Relaxed structures from a DFT study of interstitial Mn at the 90° Shockley partial in Si (Fd-3m)

They can include metastable forms and reference structures, such as a clean host or a free molecule. Learned potentials proposed many of the starting structures, and made any amorphous part.

The defect in the dipole's cell (MnSi576, charge +1, net moment 4 μB), relaxed in r2SCAN:
577
Lattice="18.8433 -18.9121 -0.0004 21.0148 18.9121 -0.0003 0 0 15.3992" pbc="T T T"
Si 16.451 -12.997 0.038
Si 23.087 -12.983 0.043
Si 18.667 -12.205 0.036
Si 25.261 -12.142 0.04
Si 11.929 -9.856 0.032
Si 18.637 -9.846 -0.002
Si 7.475 -6.65 0.047
Si 9.706 -5.787 0.044
Si 35.871 0.396 0.036
Si 30.674 3.441 0
Si 30.697 5.839 0.022
Si 32.94 6.652 0.038
Si 26.25 9.064 0.002
Si 28.488 9.865 0.03
Si 15.184 12.152 0.037
Si 21.763 12.202 0.026
Si 17.373 12.945 0.006
Si 23.974 12.997 0.04
Si 17.302 15.281 0.02
Si 21.009 -16.15 0.089
Si 16.549 -15.355 0.075
Si 9.698 -3.371 0.064
Si 31.907 -2.894 0.114
Si 5.075 -2.746 0.098
Si 38.072 -0.413 0.092
Si 35.358 2.721 0.077
Si 8.643 2.899 0.127
Si 4.342 3.574 0.096
Si 23.881 15.357 0.075
Si 19.46 16.135 0.059
Si 4.743 -0.391 0.248
Si 2.487 0.404 0.169
Si 9.089 0.621 0.527
Si 32.447 -0.657 0.564
Si 11.357 0.628 1.424
Si 34.606 -0.648 1.664
Si 15.74 -0.399 1.696
Si 24.664 0.405 1.732
Si 19.895 -3.552 1.838
Si 13.149 -3.476 1.824
Si 26.465 -3.548 1.85
Si 15.449 -2.745 1.823
Si 22.132 -2.742 1.836
Si 28.864 -0.452 1.755
Si 22.403 -0.391 1.773
Si 18.001 0.39 1.764
Si 18.277 2.739 1.824
Si 24.952 2.752 1.842
Si 11.771 2.91 1.785
Si 20.512 3.545 1.839
Si 13.985 3.595 1.808
Si 14.048 5.934 1.848
Si 15.266 -9.879 1.925
Si 21.95 -9.84 1.921
Si 28.518 -9.796 1.874
Si 17.506 -9.082 1.916
Si 24.148 -9.026 1.916
Si 30.735 -6.785 1.872
Si 17.548 -6.712 1.878
Si 24.176 -6.679 1.882
Si 13.085 -5.858 1.878
Si 19.784 -5.914 1.874
Si 26.386 -5.895 1.868
Si 28.685 -2.81 1.874
Si 27.244 3.501 1.852
Si 20.625 5.903 1.874
Si 27.32 5.877 1.893
Si 16.256 6.695 1.872
Si 22.856 6.699 1.885
Si 9.682 6.8 1.864
Si 16.283 9.037 1.911
Si 22.896 9.061 1.918
Si 11.899 9.81 1.871
Si 18.481 9.839 1.916
Si 25.126 9.85 1.931
Si 17.693 -16.153 1.997
Si 19.891 -15.351 2.006
Si 19.784 -12.995 1.965
Si 15.271 -12.269 1.955
Si 21.983 -12.195 1.962
Si 10.81 -9.028 1.954
Si 10.827 -6.622 1.956
Si 32.926 -6.03 1.983
Si 6.32 -5.883 1.977
Si 32.897 -3.711 2.048
Si 6.25 -3.512 2.012
Si 35.065 -2.912 1.962
Si 8.47 -2.648 2.025
Si 31.683 2.668 2.016
Si 5.436 2.769 2.03
Si 34.08 3.373 1.995
Si 7.564 3.663 2.039
Si 34.039 5.807 1.974
Si 7.504 5.994 1.97
Si 29.578 6.641 1.957
Si 29.602 9.043 1.956
Si 18.453 12.191 1.95
Si 25.109 12.22 1.961
Si 20.65 12.986 1.957
Si 20.554 15.339 1.988
Si 22.744 16.146 2.008
Si 1.423 -0.407 2.092
Si 39.029 0.402 2.056
Si 31.047 0.343 2.151
Si 5.807 0.422 2.198
Si 8.087 -0.311 2.386
Mn 33.335 0.692 3.201
Si 12.374 -0.306 3.418
Si 14.667 0.402 3.596
Si 27.799 0.38 3.648
Si 12.028 -2.648 3.74
Si 19.075 -0.406 3.696
Si 25.588 -0.397 3.713
Si 21.329 0.404 3.708
Si 14.991 2.746 3.724
Si 10.77 3.76 3.736
Si 18.626 -9.858 3.845
Si 25.224 -9.822 3.844
Si 14.16 -9.061 3.845
Si 20.843 -9.061 3.84
Si 27.421 -9.047 3.802
Si 14.195 -6.676 3.806
Si 20.875 -6.702 3.804
Si 27.425 -6.726 3.792
Si 29.645 -6.054 3.792
Si 16.449 -5.91 3.798
Si 23.089 -5.897 3.801
Si 29.661 -3.748 3.785
Si 16.55 -3.546 3.754
Si 23.184 -3.543 3.769
Si 18.811 -2.758 3.759
Si 25.4 -2.75 3.764
Si 28.296 2.702 3.819
Si 21.595 2.755 3.763
Si 17.214 3.532 3.752
Si 23.852 3.55 3.773
Si 17.32 5.888 3.792
Si 23.96 5.912 3.808
Si 10.776 6.065 3.777
Si 12.994 6.741 3.777
Si 19.535 6.69 3.803
Si 26.211 6.687 3.824
Si 19.573 9.047 3.837
Si 12.998 9.063 3.799
Si 15.202 9.815 3.846
Si 21.786 9.845 3.848
Si 21.004 -16.155 3.938
Si 16.531 -15.375 3.906
Si 16.429 -13.013 3.883
Si 23.08 -12.992 3.892
Si 18.652 -12.22 3.88
Si 25.253 -12.156 3.889
Si 11.922 -9.86 3.875
Si 7.476 -6.652 3.897
Si 9.707 -5.788 3.893
Si 9.7 -3.372 3.913
Si 5.074 -2.748 3.948
Si 37.884 -0.437 3.93
Si 4.337 3.568 3.944
Si 30.675 5.833 3.918
Si 32.923 6.645 3.897
Si 26.25 9.064 3.853
Si 28.489 9.863 3.883
Si 15.178 12.144 3.901
Si 21.761 12.204 3.881
Si 17.35 12.975 3.885
Si 23.974 12.996 3.891
Si 17.268 15.326 3.94
Si 23.879 15.354 3.927
Si 19.437 16.133 3.918
Si 31.79 -2.882 3.966
Si 35.584 0.348 4.028
Si 2.486 0.401 4.021
Si 35.312 2.725 3.957
Si 8.645 2.899 3.976
Si 30.624 3.434 3.969
Si 4.743 -0.393 4.099
Si 31.189 -0.63 4.382
Si 9.095 0.621 4.375
Si 11.362 0.629 5.272
Si 28.96 -0.627 5.377
Si 15.742 -0.4 5.547
Si 18.003 0.388 5.617
Si 24.58 0.422 5.647
Si 11.771 2.911 5.635
Si 28.519 -9.795 5.724
Si 30.737 -6.787 5.727
Si 17.555 -6.699 5.728
Si 24.154 -6.704 5.731
Si 13.086 -5.859 5.727
Si 19.787 -5.908 5.726
Si 26.359 -5.938 5.715
Si 26.41 -3.604 5.69
Si 13.151 -3.477 5.673
Si 19.891 -3.55 5.692
Si 28.623 -2.922 5.681
Si 15.45 -2.746 5.674
Si 22.124 -2.743 5.693
Si 22.35 -0.39 5.659
Si 18.278 2.737 5.675
Si 24.926 2.763 5.712
Si 20.512 3.543 5.692
Si 27.212 3.525 5.743
Si 13.986 3.595 5.657
Si 14.048 5.934 5.698
Si 20.625 5.902 5.724
Si 16.256 6.692 5.723
Si 22.856 6.698 5.737
Si 9.684 6.801 5.715
Si 11.903 9.809 5.725
Si 17.669 -16.158 5.842
Si 19.873 -15.36 5.847
Si 13.075 -13.014 5.827
Si 19.772 -13.004 5.811
Si 15.307 -12.218 5.807
Si 21.972 -12.207 5.809
Si 21.938 -9.853 5.77
Si 15.288 -9.846 5.774
Si 17.52 -9.063 5.766
Si 10.81 -9.03 5.805
Si 24.134 -9.046 5.764
Si 10.829 -6.624 5.805
Si 32.915 -5.98 5.816
Si 6.322 -5.885 5.827
Si 27.309 5.895 5.762
Si 7.505 5.995 5.819
Si 29.568 6.654 5.834
Si 16.283 9.034 5.765
Si 22.898 9.06 5.768
Si 29.599 9.05 5.816
Si 18.479 9.839 5.766
Si 25.127 9.85 5.782
Si 18.449 12.191 5.804
Si 25.111 12.219 5.81
Si 20.643 12.995 5.807
Si 20.546 15.353 5.848
Si 32.856 -3.643 5.888
Si 6.253 -3.513 5.859
Si 34.988 -2.767 5.858
Si 8.473 -2.649 5.873
Si 1.375 -0.408 5.91
Si 38.951 0.39 5.874
Si 31.922 2.681 5.88
Si 5.439 2.769 5.877
Si 34.151 3.529 5.866
Si 7.566 3.664 5.888
Si 22.739 16.15 5.853
Si 34.577 -0.425 6.02
Si 5.818 0.424 6.04
Si 8.094 -0.311 6.233
Si 32.287 0.337 6.206
Si 12.376 -0.306 7.269
Si 28.014 0.322 7.366
Si 14.668 0.403 7.448
Si 25.724 -0.399 7.5
Si 27.424 -6.73 7.642
Si 29.644 -6.052 7.643
Si 16.451 -5.907 7.649
Si 29.648 -3.748 7.624
Si 16.549 -3.544 7.608
Si 23.195 -3.536 7.62
Si 18.809 -2.757 7.615
Si 25.415 -2.744 7.608
Si 12.029 -2.648 7.59
Si 19.059 -0.405 7.563
Si 21.303 0.407 7.586
Si 14.99 2.748 7.576
Si 28.373 2.668 7.625
Si 21.587 2.757 7.622
Si 17.214 3.53 7.603
Si 23.842 3.558 7.64
Si 10.77 3.761 7.586
Si 17.32 5.884 7.642
Si 10.776 6.066 7.628
Si 12.995 6.741 7.629
Si 16.45 -12.993 7.736
Si 23.078 -12.993 7.739
Si 18.666 -12.206 7.732
Si 25.251 -12.158 7.737
Si 11.925 -9.847 7.73
Si 18.634 -9.846 7.696
Si 25.223 -9.825 7.694
Si 14.166 -9.052 7.696
Si 20.85 -9.053 7.691
Si 27.42 -9.05 7.653
Si 14.197 -6.671 7.658
Si 20.881 -6.695 7.656
Si 7.477 -6.648 7.75
Si 23.095 -5.892 7.652
Si 9.709 -5.788 7.743
Si 23.956 5.918 7.666
Si 19.534 6.688 7.652
Si 26.205 6.696 7.687
Si 32.938 6.668 7.749
Si 19.574 9.045 7.684
Si 13 9.061 7.652
Si 26.249 9.071 7.71
Si 15.197 9.833 7.687
Si 21.786 9.846 7.695
Si 28.488 9.869 7.739
Si 15.169 12.169 7.734
Si 21.762 12.205 7.724
Si 17.346 12.992 7.726
Si 23.974 12.999 7.736
Si 21 -16.154 7.778
Si 16.546 -15.353 7.767
Si 9.702 -3.372 7.762
Si 31.777 -2.88 7.831
Si 5.076 -2.746 7.791
Si 37.933 -0.403 7.835
Si 2.478 0.401 7.834
Si 35.347 2.757 7.789
Si 8.644 2.899 7.826
Si 30.706 3.389 7.786
Si 4.334 3.567 7.788
Si 30.706 5.806 7.755
Si 17.251 15.346 7.77
Si 23.883 15.358 7.77
Si 19.426 16.154 7.774
Si 4.739 -0.391 7.926
Si 35.67 0.401 7.897
Si 9.096 0.622 8.223
Si 31.32 -0.605 8.252
Si 11.361 0.629 9.122
Si 29.066 -0.611 9.199
Si 15.736 -0.399 9.404
Si 26.436 -3.584 9.537
Si 13.149 -3.476 9.525
Si 19.901 -3.545 9.543
Si 28.651 -2.895 9.526
Si 15.449 -2.745 9.526
Si 22.137 -2.738 9.543
Si 22.413 -0.389 9.49
Si 17.994 0.389 9.479
Si 24.677 0.405 9.454
Si 18.273 2.738 9.529
Si 24.963 2.752 9.547
Si 11.771 2.912 9.486
Si 20.506 3.545 9.547
Si 13.984 3.598 9.509
Si 15.294 -9.839 9.625
Si 21.947 -9.843 9.621
Si 28.519 -9.794 9.576
Si 17.527 -9.056 9.617
Si 24.144 -9.036 9.615
Si 30.74 -6.783 9.579
Si 17.56 -6.694 9.58
Si 24.167 -6.693 9.581
Si 13.086 -5.856 9.579
Si 19.794 -5.903 9.577
Si 26.373 -5.922 9.564
Si 27.262 3.493 9.559
Si 14.046 5.938 9.552
Si 20.623 5.901 9.575
Si 27.329 5.872 9.597
Si 16.255 6.696 9.568
Si 22.851 6.703 9.59
Si 9.682 6.801 9.565
Si 16.282 9.039 9.603
Si 22.896 9.064 9.618
Si 11.903 9.812 9.577
Si 18.48 9.841 9.609
Si 25.124 9.857 9.633
Si 18.454 12.194 9.639
Si 17.701 -16.142 9.693
Si 19.896 -15.346 9.699
Si 13.089 -13.011 9.673
Si 19.788 -12.992 9.662
Si 15.318 -12.209 9.658
Si 21.985 -12.197 9.66
Si 10.812 -9.023 9.658
Si 10.828 -6.619 9.658
Si 32.922 -5.982 9.667
Si 6.32 -5.877 9.675
Si 32.869 -3.648 9.738
Si 6.253 -3.507 9.707
Si 35.003 -2.768 9.705
Si 8.473 -2.647 9.721
Si 39.065 0.414 9.72
Si 31.96 2.656 9.733
Si 5.433 2.77 9.725
Si 34.177 3.531 9.703
Si 7.562 3.664 9.737
Si 7.503 5.995 9.669
Si 29.589 6.635 9.669
Si 29.607 9.04 9.661
Si 25.11 12.225 9.659
Si 20.65 12.994 9.651
Si 20.557 15.348 9.683
Si 22.749 16.15 9.698
Si 1.444 -0.401 9.759
Si 34.631 -0.422 9.837
Si 5.809 0.423 9.88
Si 8.088 -0.309 10.076
Si 32.356 0.319 10.107
Si 12.368 -0.306 11.121
Si 28.079 0.324 11.21
Si 25.778 -0.393 11.348
Si 14.659 0.403 11.299
Si 12.025 -2.648 11.441
Si 19.087 -0.405 11.406
Si 21.347 0.403 11.422
Si 14.988 2.747 11.426
Si 10.767 3.762 11.436
Si 18.643 -9.838 11.547
Si 25.228 -9.818 11.545
Si 14.17 -9.048 11.547
Si 20.858 -9.045 11.542
Si 27.425 -9.041 11.504
Si 14.2 -6.668 11.508
Si 20.891 -6.688 11.507
Si 27.433 -6.72 11.493
Si 29.653 -6.038 11.496
Si 16.455 -5.904 11.5
Si 23.107 -5.883 11.503
Si 29.667 -3.731 11.474
Si 16.553 -3.541 11.458
Si 23.213 -3.527 11.47
Si 18.816 -2.755 11.464
Si 25.438 -2.734 11.457
Si 28.399 2.67 11.472
Si 21.6 2.755 11.465
Si 17.209 3.535 11.454
Si 23.857 3.548 11.472
Si 17.317 5.89 11.49
Si 23.962 5.911 11.507
Si 10.774 6.068 11.48
Si 12.992 6.749 11.482
Si 19.533 6.688 11.5
Si 26.212 6.687 11.519
Si 19.575 9.043 11.527
Si 12.997 9.073 11.508
Si 15.203 9.822 11.533
Si 21.786 9.846 11.544
Si 21.008 -16.149 11.635
Si 16.571 -15.339 11.616
Si 16.465 -12.982 11.585
Si 23.083 -12.988 11.592
Si 18.678 -12.197 11.582
Si 25.255 -12.153 11.589
Si 11.931 -9.846 11.58
Si 7.474 -6.646 11.594
Si 9.707 -5.787 11.594
Si 9.698 -3.37 11.614
Si 5.079 -2.745 11.643
Si 38.037 -0.399 11.644
Si 35.82 0.424 11.627
Si 35.38 2.765 11.62
Si 30.735 3.385 11.624
Si 4.34 3.572 11.643
Si 30.719 5.803 11.601
Si 32.95 6.669 11.596
Si 26.25 9.066 11.551
Si 28.488 9.871 11.578
Si 15.187 12.152 11.572
Si 21.765 12.204 11.572
Si 17.362 12.98 11.568
Si 23.976 12.999 11.587
Si 17.282 15.329 11.6
Si 23.887 15.358 11.619
Si 19.452 16.149 11.609
Si 31.806 -2.89 11.69
Si 2.512 0.409 11.694
Si 8.64 2.901 11.676
Si 4.759 -0.388 11.784
Si 31.4 -0.615 12.15
Si 9.084 0.622 12.074
Si 11.352 0.628 12.973
Si 29.135 -0.591 13.067
Si 15.739 -0.399 13.247
Si 22.437 -0.388 13.341
Si 18 0.39 13.315
Si 24.713 0.403 13.304
Si 11.767 2.91 13.335
Si 28.523 -9.785 13.428
Si 30.744 -6.752 13.441
Si 17.564 -6.691 13.429
Si 24.176 -6.685 13.433
Si 13.085 -5.857 13.429
Si 19.798 -5.9 13.427
Si 26.384 -5.91 13.416
Si 26.456 -3.571 13.389
Si 13.149 -3.476 13.375
Si 19.908 -3.542 13.392
Si 28.672 -2.864 13.375
Si 15.448 -2.745 13.374
Si 22.148 -2.735 13.392
Si 18.277 2.739 13.374
Si 24.962 2.754 13.39
Si 20.512 3.546 13.39
Si 27.251 3.502 13.387
Si 13.982 3.595 13.357
Si 14.046 5.933 13.398
Si 20.624 5.904 13.422
Si 27.324 5.879 13.437
Si 16.254 6.696 13.42
Si 22.856 6.699 13.434
Si 9.685 6.809 13.417
Si 11.901 9.836 13.435
Si 17.698 -16.145 13.549
Si 13.105 -13.008 13.519
Si 19.787 -12.991 13.515
Si 15.327 -12.203 13.506
Si 21.985 -12.194 13.512
Si 15.299 -9.835 13.475
Si 21.951 -9.839 13.472
Si 17.53 -9.053 13.467
Si 10.813 -9.027 13.506
Si 24.148 -9.029 13.466
Si 10.828 -6.622 13.508
Si 32.947 -6.008 13.507
Si 6.32 -5.882 13.526
Si 35.047 -2.778 13.524
Si 34.83 -0.406 13.534
Si 34.206 3.536 13.545
Si 7.507 6 13.521
Si 29.577 6.656 13.494
Si 16.283 9.038 13.456
Si 22.897 9.061 13.466
Si 29.602 9.052 13.501
Si 18.485 9.826 13.455
Si 25.126 9.851 13.48
Si 18.465 12.172 13.478
Si 25.109 12.221 13.509
Si 20.655 12.989 13.5
Si 20.566 15.343 13.528
Si 22.755 16.149 13.548
Si 19.894 -15.346 13.556
Si 32.924 -3.687 13.566
Si 6.25 -3.51 13.56
Si 8.47 -2.647 13.574
Si 1.463 -0.399 13.611
Si 39.093 0.415 13.567
Si 31.998 2.672 13.574
Si 5.437 2.772 13.58
Si 7.565 3.667 13.59
Si 5.807 0.425 13.745
Si 32.627 0.372 13.849
Si 8.086 -0.31 13.935
Si 12.37 -0.305 14.968
Si 28.137 0.342 15.081
Si 14.663 0.403 15.145
Si 19.077 -0.405 15.246
Si 25.81 -0.396 15.21
Si 27.46 -6.682 15.346
Si 16.451 -5.908 15.348
Si 29.706 -3.607 15.346
Si 16.551 -3.544 15.306
Si 23.217 -3.526 15.32
Si 18.812 -2.756 15.309
Si 25.447 -2.734 15.309
Si 12.025 -2.648 15.29
Si 21.331 0.405 15.254
Si 14.99 2.747 15.273
Si 28.369 2.696 15.307
Si 21.598 2.756 15.311
Si 17.213 3.534 15.301
Si 23.857 3.549 15.318
Si 10.768 3.759 15.286
Si 17.319 5.889 15.34
Si 10.775 6.064 15.328
Si 12.994 6.741 15.328
Si 13.001 9.061 15.35
Si 25.24 -9.803 15.395
Si 14.165 -9.055 15.396
Si 20.853 -9.049 15.392
Si 27.439 -9.014 15.355
Si 14.197 -6.673 15.358
Si 20.889 -6.69 15.356
Si 23.106 -5.882 15.352
Si 29.676 -5.948 15.357
Si 23.961 5.911 15.356
Si 19.534 6.691 15.352
Si 26.212 6.685 15.368
Si 19.573 9.047 15.385
Si 15.203 9.821 15.389
Si 21.787 9.844 15.395
